Simulation summary

Mg5AuGa4 in P4/mmm was studied in r²SCAN, where its volume equals 18.4 Å3/atom.

Within r²SCAN, La6AsO12 in R-3, #148 is found to have a volume of 15.8 Å3/atom.